Q: What does N12 give for TiHf3Se8 in P-3m1, no. 164 (remark: doubtful: it includes the strain energy of another functional's geometry)?
A: The E_mix (ref. HfSe2 and TiSe2, both P-3m1) is 13.79 meV per atom.